## CaIrPtSi2 (P4/nmm), (100) slab, 6.1 Å thin film
r2SCAN+SOC results
density of electronic states g(E) within roughly 0.2 eV on either side of the Fermi level: 0.488 states/eV per atom